Sn₂Zn₂La₃ (Immm), neutral tin self-interstitial (Snᵢ), 35-atom cell, from the pure elements
functional: r2SCAN+SOC
remark: doubtful: it includes the strain energy of another functional's geometry
E_f: 0.04 eV

TlFe₂Se₂ (100) (I4/mmm), 7.2 Å film
functional: PET-OMat-S (machine-learned potential)
surface formation energy: 0.46 J/m2

2H delafossite silver aluminum oxide
functional: DFT-r2SCAN
calculated largest energy gap near the Fermi level: 1.904 eV
calculated gap between the highest occupied and lowest unoccupied levels: 1.904 eV
experiment: AgAlO2 (β, cristobalite type): band gap 2.95 eV

SnGa₂Sr₅ (Fmmm), neutral tin vacancy (VSn), 32-atom cell, from the pure elements
functional: DFT (LDA)
remark: doubtful: it includes the strain energy of another functional's geometry
E_f: 2.41 eV

Al₁₀Ba₇ (R3̄m), neutral barium vacancy (VBa) (13-fold site), 34-atom cell, Ba-rich
functional: DFT-r2SCAN
E_f: 1.89 eV

PrSF (P4/nmm)
functional: DFT-HSE06
calculated largest energy gap near the Fermi level: 2.035 eV
calculated gap between the highest occupied and lowest unoccupied levels: 2.035 eV
maximum local spin moment: 1.904 μB
experiment: optical gap 2.6 eV (tetragonal, PbFCl type, diffuse reflectance)

MgBa₂P₂ (Ibam)
functional: DFT-HSE06
calculated largest energy gap near the Fermi level: 1.293 eV
calculated gap between the highest occupied and lowest unoccupied levels: 1.293 eV

CoRh₂Fe (100) (I4̄m2), 5.5 Å film
functional: BLYP
electronic DOS in a window of about ±0.2 eV centered on the Fermi energy: 1.550 states/eV per atom
degree of spin polarisation around E_F: -19.00 %
maximum local spin moment: 3.118 μB

SrBaSbI (112̄0) (R3m), 4.9 Å film
functional: DFT-HSE06
calculated minimum vertical band gap: 1.857 eV

AgMgSr (Pnma)
functional: r2SCAN+D4
electronic DOS in a window of about ±0.4 eV centered on the Fermi energy: 0.548 states/eV per atom

Bi₂Sb₄Se₃Te₆ (Cm)
functional: PET-MAD-S 1.6+D3(BJ) (machine-learned potential)
volume: 31.5 Å³ per atom

RuTiSi (100) (Pnma), 9.0 Å film
functional: MS0
electronic DOS in a window of about ±0.2 eV centered on the Fermi energy: 0.677 states/eV per atom